First-principles data

Q: What does DFT (PBE) give for intermetallic Ni$_{2}$Rh in Immm, orthorhombic?
A: The formation energy is 0.0 eV/atom.

Measurements on SnO (P4/nmm) find a formation enthalpy of -285.8 kJ/mol (298 K).
Q: What does r²SCAN+rVV10 give for SnO in Cmce?
A: The formation energy is -1.3 eV/atom.

Task: estimate the r²SCAN+U result for dipotassium hexafluoromanganate (K$_{2}$MnF$_{6}$) in P6$_{3}$mc, hexagonal.
Answer: formation energy -2.9 eV/atom

Task: estimate the r²SCAN+rVV10 result for the thorium iridium chloride ThIrCl in P$\bar{3}$m1, trigonal.
Answer: formation energy -1.5 eV/atom